## adsorbate-free amorphous InGaZnO₄, etch step F2(g) → F (on 1 O) + F (on 2 Zn) (F2 breaking its F-F bond), A_cell = 1.16 nm²
r²SCAN+rVV10 results
remark: a lower product lies off this path; one patch of a glass that a learned potential made; charges from the smooth valence density
total Bader charge of the atoms that came from the gas (with the products adsorbed): -0.91 e